Calculated properties

ZrNiAl-type HoPdAl
functional: DFT (r2SCAN)
volume: 19.5 Å³ per atom

Ta8W in I4/mmm
functional: DFT (PBEsol)
shear modulus: 77 GPa
Young's modulus: 206 GPa

Sc2Mn3Ir in C2/m
functional: DFT (r2SCAN)
remark: the magnetic order is undecided
largest atomic moment: 3.37 μB
magnetisation: 0.28 T
size of the spin polarisation at Fermi level: 0.00 %
lead of parallel spins over the best other order: -215 meV per magnetic atom

Sb2AsS2 in C2/m
functional: hybrid DFT (HSE06)
theoretical band gap: 0.65 eV